Calculated properties

formula  case  method  remark  result
hydroxylated α-cristobalite SiO<sub>2</sub>(101) with 4.9 single silanols per nm²  reaction O-Hf(OMe)3* + H → O-Hf(OMe)2* + MeOH (ligand's removal by a hydrogen atom; following O-H* + Hf(OMe)4 → O-Hf(OMe)3* + MeOH; the grafted Hf is bonded to one O and one OH of the surface), 1.63 nm² cell  HSE06-D3(BJ)//r²SCAN+rVV10  not checked against measurements  reactant adsorption energy (negative if bound) 0.02 eV; net reaction energy including product desorption, from separated reactants to separated products 0.74 eV; ΔE<sub>rxn</sub> from the separated reactants to the adsorbed products, prior to desorption 0.06 eV; desorption energy E<sub>des</sub> (gaseous product) 0.67 eV
Cl-terminated Si(100)-(2×1) (one Cl per dimer atom)  etch step (*Si)2SiCl2 + H2O(g) → (*Si)SiCl2(OH) + *SiH (H2O breaking the Si-Si back bond; once the site has reacted with 1 Cl2), 1.18 nm² cell  HSE06-D3(BJ)//r²SCAN+rVV10  not checked against measurements; includes the strain of a crowded layer  E<sub>ads</sub> of the reactant (negative if bound) -0.15 eV; product energy minus the sum of the isolated reactant energies -1.42 eV
Si0.5Ge0.5(100)-(2×1), with one H on each dimer atom  etch step (*Ge)2(*GeH)SiH + H2O(g) → (*Ge)2SiH(OH) + *GeH2 (H2O breaking the Si-Ge dimer bond), at a site where one Si atom starts bonded to H at 1.49, Ge at 2.38, Ge at 2.39, Ge at 2.44 Å, 1.22 nm² cell  RPBE//r²SCAN+rVV10  not checked against measurements; one random arrangement of the alloy  reactant adsorption energy before reaction (negative means binding) 0.10 eV; reaction energy with the separated reactants as the zero of energy -0.16 eV; ΔE<sub>rxn</sub> (separated reactants → product, most favourable site found) -0.23 eV